formula; space group; system; experiment; functional; remark; result
Au₆CTe; #187; -; -; TPSS; doubtful: it includes the strain energy of another functional's geometry; ΔH_f 0.8 eV/atom
Cs2SrV4O12; P4/mmm; +3% uniaxial strain along [001]; -; DFT-PBEsol; -; electron band mass 2.24 m_0
4H-Si; P63/mmc; -; Si (phase not stated): band gap 1.1 eV (indirect, bulk); vdW-DF-cx; -; computed energy gap 0.5 eV
Ge3SSeTe; P3m1; -2.25% biaxial strain in the (11-20) plane, other dimensions held; -; DFT-PBE; -; "mean nearest-neighbour distance 2.664 Å; min. Se–1NN distance 2.653 Å"